r2SCAN ΔSCF on r2SCAN+rVV10 geometries gives an O atom (in C5H10O2; bonded to C, and to Si of the surface) of reacted tBuCOOH (turned into C6H13O2 (with CH3 from the slab, on Si)) on amorphous SiO2 with 4.1 Si-CH3 per nm² (coverage 0.69 per nm²) (remark: its lab check passed, but had no case like this; one small patch, and a learned potential made the glass; other products may be lower) an O 1s core-electron binding energy (CEBE) from the adsorbate-free substrate's vacuum level on a scale anchored to one measured line of 536.79 eV, an EB(O 1s) − EB(substrate O 1s) of -0.55 eV, an O 1s core-level shift excluding final-state screening, relative to the same line of the substrate of -0.37 eV and a final-state component of the O 1s CLS (referenced to the substrate line) of -0.18 eV.